According to PET-OMat-S (machine-learned potential), Sn substituting for Ni in pyrite-type NiS2 [Pa-3] (1 in 8) has a ΔE$_{sub}$ of 1.24 eV.

According to PBE+rVV10L, the S$_{N}$ defect (site 2 of 8) in TiGe$_3$Si$_2$N$_8$ [Pm] (sublattice concentration 1/24) (remark: doubtful: it includes the strain energy of another functional's geometry) has a ΔE$_{sub}$ of 2.30 eV.

According to PBE, the B$_{C}$ defect in ordered Ti$_2$In$_{0.5}$Al$_{0.5}$C [P$\bar{6}$m2] (sublattice concentration 1/8) (remark: doubtful: it includes the strain energy of another functional's geometry) has a ΔE$_{sub}$ of 1.35 eV.

At the MACE-MPA-0 (machine-learned potential) level, Sb substituting for Ge in Si4C3Ge [Amm2] (1 in 4) shows a ΔE$_{sub}$ of 1.59 eV.

At the vdW-DF-cx level, a germanium substitutional on antimony (next to 2 S, 1 Se and 3 Te) in Sb2SeSTe [P2/m] (substitution level 1/16) (remark: doubtful: it includes the strain energy of another functional's geometry) shows a ΔE$_{sub}$ of 0.10 eV.

At the PET-OMat-S (machine-learned potential) level, the As$_{Se}$ defect in ordered MgS$_{0.5}$Se$_{0.5}$ [P$\bar{4}$m2] (sublattice concentration 1/8) shows a ΔE$_{sub}$ of 2.69 eV.

At the PBE level, the Cd$_{Na}$ defect in intermetallic NaGa$_4$ [I4/mmm] (sublattice concentration 1/5) (remark: doubtful: it includes the strain energy of another functional's geometry) shows a ΔE$_{sub}$ of 1.16 eV.

At the PBE level, Sc substituting for Y in A-type Y2O3 [P-3m1] (1 in 18) shows a ΔE$_{sub}$ of 0.33 eV.

According to PBEsol, the P$_{Sb}$ defect in ordered AlSb$_{0.25}$As$_{0.75}$ [P$\bar{4}$3m] (sublattice concentration 1/4) has a ΔE$_{sub}$ of -1.11 eV.

At the PBEsol level, Sb substituting for Si in ScInSi2O7 [C2] (1 in 6) (remark: doubtful) shows a ΔE$_{sub}$ of 6.38 eV.

At the PBEsol level, the Se$_{P}$ defect in CdSnPSb [R3m] (sublattice concentration 1/7) (remark: doubtful) shows a ΔE$_{sub}$ of -0.88 eV.

At the PET-OMAD-S (machine-learned potential) level, the P$_{As}$ defect in ordered In$_{0.5}$Ga$_{0.5}$As$_{0.5}$Sb$_{0.5}$ [P3m1] (sublattice concentration 1/9) shows a ΔE$_{sub}$ of 0.12 eV.

At the r2SCAN level, the Zn$_{In}$ defect in a sheet of ordered In$_{0.5}$Ga$_{0.5}$Se (sublattice concentration 1/8) shows a ΔE$_{sub}$ of 0.83 eV.

According to SevenNet-0 (machine-learned potential), Cd substituting for Ga in SrGaAl2As [P3m1] (1 in 6) has a ΔE$_{sub}$ of 0.83 eV.

According to PET-OMat-S (machine-learned potential), the P$_{C}$ defect in Ti$_3$C$_2$F [P$\bar{4}$m2] (sublattice concentration 1/8) has a ΔE$_{sub}$ of -0.43 eV.

At the SevenNet-l3i5 (machine-learned potential) level, F substituting for O in cubic SrTiO3 [Pm-3m] (1 in 24) shows a ΔE$_{sub}$ of -0.68 eV.

At the PBEsol level, I substituting for Te (site 2 of 4) in a sheet of BiSbSeTe2 (1 in 8) (remark: doubtful: it includes the strain energy of another functional's geometry) shows a ΔE$_{sub}$ of 0.14 eV.

According to PBEsol, the Te$_{As}$ defect (site 2 of 3) in Ga$_5$AlP$_3$As$_3$ [Pm] (sublattice concentration 1/6) (remark: doubtful) has a ΔE$_{sub}$ of 1.06 eV.

According to PBEsol, O substituting for N (next to 2 Ga and 2 In) in In2GaN2As [C2] (1 in 10) has a ΔE$_{sub}$ of -2.44 eV.

At the PBE level, the O$_{N}$ defect in willemite-II Si$_3$N$_4$ (sublattice concentration 1/16) (remark: doubtful: it includes the strain energy of another functional's geometry) shows a ΔE$_{sub}$ of 0.79 eV.

At the MACE-MPA-0 (machine-learned potential) level, the Br$_{Se}$ defect (next to 2 Ge and 1 Sn) in ordered Sn$_{0.25}$Ge$_{0.75}$S$_{0.25}$Se$_{0.75}$ [Pm] (sublattice concentration 1/12) (remark: doubtful: it includes the strain energy of another functional's geometry) shows a ΔE$_{sub}$ of -0.16 eV.

At the PBE level, Zn substituting for Ga in In3GaO6 [R3] (1 in 4) shows a ΔE$_{sub}$ of 2.83 eV.

At the revTPSS level, the Sn$_{Ga}$ defect (site 2 of 2) in ordered In$_{0.2}$Ga$_{0.4}$Al$_{0.4}$As [Imm2] (sublattice concentration 1/6) (remark: doubtful: it includes the strain energy of another functional's geometry) shows a ΔE$_{sub}$ of 1.24 eV.

At the SevenNet-l3i5 (machine-learned potential) level, the Si$_{Ga}$ defect (site 1 of 3) in gallium telluride Ga$_7$Te$_{10}$ [R32] (sublattice concentration 1/14) shows a ΔE$_{sub}$ of 0.79 eV.